{"formula": "Br1 O4 P1", "sg": "I-4", "xc": "HSE06", "computed min. direct gap [eV]": 4.11}
{"formula": "Fe2 O7 Ti2", "sg": "C2/m", "xc": "r2SCAN+U", "magnetization M [μ_B/atom]": 0.00}
{"formula": "Ga4 O15 Si5", "sg": "C2", "case": "without spin polarization", "xc": "r2SCAN", "cell volume per atom [Å³/atom]": 13.2}
{"formula": "P2 S1 Zn4", "sg": "P43212", "xc": "r2SCAN+rVV10", "ΔE_f [eV atom⁻¹]": -0.44}